compound, case, theory, electron affinity χ [eV]
cubic diamond (C), "(110) face, film thickness: 5.0 Å, termination: H", HSE06@PBE, 0.9